First-principles data

HSE06 on r2SCAN geometries run on Si (Fd-3m, No. 227), Pd interstitial at the 90° Shockley partial dislocation, Burgers vector 1/6⟨112⟩, line along ⟨110⟩, glide plane (111), core structure: glide set, with the single-period reconstruction, one defect per 15.4 Å of line (remark: not checked against measurements) finished: thermodynamically stable defect charge state at the core, midgap Fermi level = 0.00 e, ground-state charge of the defect in bulk material away from the dislocation, EF at the middle of the band gap = 0.00 e
HSE06 on r2SCAN geometries run on SiC (P6_3mc, No. 186), substitutional V on the Si site at the Si-core 90° Shockley partial in the basal plane, 4H polytype, Burgers vector 1/3⟨1-100⟩, line along ⟨11-20⟩, glide plane (0001), core structure: glide set, with the single-period reconstruction, one defect per 12.3 Å of line (remark: not checked against measurements) finished: thermodynamically stable defect charge state at the core, midgap Fermi level = 0.00 e, ground-state charge of the defect in bulk material away from the dislocation, EF at the middle of the band gap = 0.00 e, core-site defect level (+2/0) above bulk Ev = 0.99 eV, core-site defect level (0/-1) above bulk Ev = 1.97 eV, charge transition level ε(+1/0) in the bulk, relative to the VBM = 1.05 eV, charge transition level ε(0/-1) in the bulk, relative to the VBM = 1.96 eV
DD-PBE0 on r2SCAN geometries run on an extra Ni atom in amorphous MgSiO3, Fermi level at mid-gap (remark: not checked against measurements; a learned potential made the glass) finished: stable charge state q = 2 e
r2SCAN+rVV10 on r2SCAN geometries run on rhodium interstitial in amorphous Nb2O5, EF at midgap (remark: not checked against measurements; a learned potential made the glass) finished: stable charge state q = 3 e
HSE06 on r2SCAN geometries run on GaAs (F-43m), interstitial F at the Ga core of the 90° Shockley partial, Burgers vector 1/6⟨112⟩, line along ⟨110⟩, glide plane (111), core structure: glide set, with the double-period reconstruction, one defect per 16.0 Å of line (remark: not checked against measurements) finished: thermodynamically stable defect charge state at the core, midgap Fermi level = 1 e, ground-state charge of the defect in bulk material away from the dislocation, EF at the middle of the band gap = -1 e, charge transition level ε(+1/-1) in the bulk, relative to the VBM = 0.23 eV
HSE06 on r2SCAN geometries run on nickel interstitial in amorphous Ta2O5, EF at midgap (remark: not checked against measurements; a learned potential made the glass) finished: stable charge state q = 2 e
HSE06 on r2SCAN geometries run on InP (F-43m, No. 216), bismuth on the phosphorus sublattice at the In-core 90° Shockley partial dislocation, Burgers vector 1/6⟨112⟩, line along ⟨110⟩, glide plane (111), core structure: glide set, with the double-period reconstruction, one defect per 16.7 Å of line (remark: not checked against measurements) finished: ground-state charge of the core-segregated defect, Fermi level 64% of the gap above the valence band edge = 2 e, thermodynamically stable defect charge state in bulk, EF at 64% of the band gap above the VBM = 0.00 e
HSE06 on r2SCAN geometries run on GaN (P6_3mc, No. 186), Li_Ga at the perfect basal screw dislocation, Burgers vector 1/3⟨11-20⟩, line along ⟨11-20⟩, core structure: shuffle set, in the middle of a six-membered ring, one defect per 12.7 Å of line (remark: not checked against measurements) finished: thermodynamically stable defect charge state at the core, midgap Fermi level = -2 e, ground-state charge of the defect in bulk material away from the dislocation, EF at the middle of the band gap = -2 e, core-site defect level (0/-1) above bulk Ev = 0.86 eV, core-site defect level (-1/-2) above bulk Ev = 1.56 eV, charge transition level ε(0/-1) in the bulk, relative to the VBM = 0.48 eV, charge transition level ε(-1/-2) in the bulk, relative to the VBM = 1.14 eV